Q: What does WC give for a neutral Ge-on-Si antisite (site 2 of 5) in Ge2Si5C [P3m1] (32-atom cell, from the pure elements) (remark: doubtful: it includes the strain energy of another functional's geometry)?
A: The E_form is 0.1 eV.